{"formula": "W thermal ALD on W(110) with WBr5 as the precursor and SiH4 as the co-reactant", "case": "doses: 10 Pa for 2 s then 100 Pa for 10 s, with 5 s purges", "xc": "a mean-field microkinetic model on r2SCAN+rVV10//rev-vdW-DF2 (worse than guessing on published processes)", "remark": "this model missed its lab check; no growth of W; that may be false, as this functional puts deposition too far uphill; a gap in growth may be false, as a full layer can jam in the model", "net W loading per cycle at T = 200 °C [atoms/nm²]": 0.00}